Task: estimate the r2SCAN+rVV10 result for GaHfSe3 [R-3].
Answer: density 6.54 g/cm³, E$_{compound}$ − E$_{competing}$ phases 120 meV per atom and cohesive energy E$_{c}$ 4.64 eV per atom

Q: What does r2SCAN+U give for La$_{12}$Mo$_{11}$O$_{36}$ [P$\bar{1}$]?
A: The modulus of rigidity (G) is 63 GPa and the Young modulus is 166 GPa.

Task: estimate the r2SCAN+U result for Cr$_{8}$PaTiSn$_{7}$As$_{7}$O$_{48}$ [P1].
Answer: K$_{0}$ 219 GPa

Q: What does r2SCAN give for LuMnN [P4/nmm]?
A: The density is 9.60 g/cm³, the E$_{compound}$ − E$_{competing}$ phases is 56 meV per atom, the cohesive energy E$_{c}$ is 5.41 eV per atom and the N(E$_{F}$) is 0.27 per eV per atom.